* non-crystalline In-Zn oxide of metal composition In:Zn = 2:1, O atom (bonded to 4 In; 3.60 Å from the defect) at an O vacancy holding two H (charge +2; as one H on metal and a hydroxyl; the missing O was bonded to 4 In; nearest metals In at 1.9 Å, In at 2.4 Å, In at 2.5 Å, In at 2.9 Å and Zn at 3.5 Å): r2SCAN meta-GGA (remark: not checked against measurements; a learned potential made the glass; without the cell's charged background, about 0.2 eV higher per unit of positive charge; with the core hole its sign may differ) initial-state contribution to the O 1s binding energy shift from the average over O atoms in the defect-free film 0.20 eV, initial-state oxygen 1s core-electron binding energy minus that of the same atom without the defect 0.11 eV
* Al(CH3CH(CH2)CH3)3 adsorbed on Al/Ni-terminated NiAl(110) precovered with 1.2 acac per nm², 1.64 nm² cell, acac: acetylacetonate: r2SCAN+rVV10//rev-vdW-DF2 (remark: the same calculation in rev-vdW-DF2 missed its lab check on clean surfaces) adsorption energy E_ads (negative = bound) -1.49 eV
* hydroxylated (-111) surface of monoclinic HfO2 with 2.3 terminal OH/nm² and 2.3 bridging OH/nm², band of the antisymmetric Ga-C stretch of CH2 bonded to C and Ga (one mode per cell) at the reacting site after the step O-H* + GaEt3 → O-GaEt2* + C2H6, simulation cell of 1.3 nm²: DFT (PBEsol) (remark: such values missed their lab check in r2SCAN+rVV10; the product may have lower forms) ω_harm 555 cm⁻¹
* non-crystalline In-Ga oxide of metal composition In:Ga = 1:2, O atom (bonded to 1 In and 2 Ga; 2.71 Å from the defect) at an O vacancy holding one H (charge +1; as H on metal; the missing O was bonded to 2 Ga; nearest metals Ga at 1.8 Å, Ga at 2.0 Å, Ga at 2.7 Å, In at 3.3 Å and In at 3.6 Å): HSE06 on r2SCAN geometries (remark: such values missed their lab check; a learned potential made the glass) oxygen-17 quadrupolar coupling C_Q 5.56 MHz
* wurtzite-structure GaN containing 8.33 at.% strontium and 8.33 at.% hafnium relative to total cations, fully relaxed, single Ga40Sr4Hf4N48 SQS, single domain: r2SCAN+rVV10 (remark: this method missed its lab check) piezoelectric strain coefficient d33 4.6 pm/V, piezoelectric strain coefficient d31 -2.2 pm/V, piezoelectric strain coefficient d15 -4.3 pm/V, effective d33,f of a film clamped by its substrate, along c 3.09 pm/V
* C-type Y2O3, Si–vacancy complex (Si_Y–V_Y), charge -1, spin 1/2, on the Y site with 6 O at a mean 2.28 Å and the Y site with 6 O at a mean 2.28 Å, about C1 symmetry, nucleus: O with 2 Y at 2.19 to 2.21 Å, with the most spin: DD-PBE0 on HSE06 geometries (remark: this charge is never the stable one) isotropic ¹⁷O HFCC -38.7 MHz, A_dip(¹⁷O) (A∥ = A_iso + 2A_dip) -130 MHz, ¹⁷O CQ -16.1 MHz, N↑ − N↓ in the atom's Voronoi cell 0.906 electrons
* the gas-phase dissociation CoCp(CO)(py) → Co(CO)(py) + Cp, py: pyridine: r2SCAN-D4//ωB97X-D3(BJ) (remark: not checked against measurements; a ground state's spin is unsure) bond cleavage energy at 0 K 2.65 eV
* Cu(dmap)2 + CH3 → Cu(CH3N(CH3)CHCH(CH3)O)(dmap) + CH4 in the gas phase, dmap: 1-dimethylamino-2-propoxide: PW6B95-D3(BJ)//ωB97X-D3(BJ) (remark: the same calculation in ωB97M-V missed its lab check on activation energies) ΔH‡ (298 K, singlet path, vs. separated reactants) 131.0 kJ mol⁻¹
* polar orthorhombic (Pca21) HfO2 with Gd on 6.25% of the cation sites and compensating vacancies on 1.56% of the O sites, (111) film at +2% biaxial strain, one quasi-random Hf30Gd2O63 cell, uniform polarization reversal with oxygen crossing the cation planes, through Pbcm: DFT-LDA (remark: the same calculation in r2SCAN+rVV10 missed its lab check; real films switch at far lower fields) intrinsic coercive field for forward switching, from the steepest slope of the energy path 20.8 MV/cm, intrinsic switching field from the maximum slope of the energy path, backward 19.8 MV/cm
* N vacancy near the heterointerface of Al0.5Ga0.5N grown pseudomorphically on GaN(0001), depth 6.1 Å in GaN, interface 2 = N-polar (000-1) GaN meeting Al0.5Ga0.5N, 4 Ga nearest neighbours: HSE06 hybrid DFT (remark: one site in one model; this method missed its lab check) Et − Ev (+3/+1), GaN 0.47 eV, conduction band minimum of GaN minus the (+3/+1) charge transition level 2.74 eV, Et − Ev (+3/+1), Al0.5Ga0.5N 0.70 eV, conduction band minimum of Al0.5Ga0.5N minus the (+3/+1) charge transition level 3.45 eV, Et − Ev (+1/0), GaN 3.10 eV, conduction band minimum of GaN minus the (+1/0) charge transition level 0.11 eV
* m-ZrO2, Zr-site Os (Os_Zr), charge +3, spin 1/2, about C1 symmetry, nucleus: Os with 7 O at 1.82 to 2.20 Å, part of the defect and with the most spin: HSE06 hybrid DFT N↑ − N↓ in the atom's Voronoi cell 0.662 electrons, s-projected spin magnetization within the atom's PAW sphere 0.037 electrons, p-projected spin magnetization within the atom's PAW sphere 0.007 electrons, atomic d spin population ρd (PAW sphere) 0.666 electrons, atomic f spin population ρf (PAW sphere) -0.010 electrons
* non-crystalline In-Zn oxide of metal composition In:Zn = 1:1, O atom (neighbours In at 2.03 Å (which has 4 O), In at 2.23 Å (5 O), In at 2.30 Å (6 O), In at 2.32 Å (6 O)), defect-free, melt-quenched sample 6, broadened by 1 eV, energy scale aligned to the experimental peak of ZnO: r2SCAN with half a core hole (remark: such values missed their lab check; a learned potential made the glass) 5th peak energy in O K-XANES (of 5 peaks) 544.0 eV